Computed values

| Formula | Space group | Functional | net magnetic moment μ [Bohr magnetons per atom] |
|---|---|---|---|
| VRhTe | No. 216 | WC | 0.67 |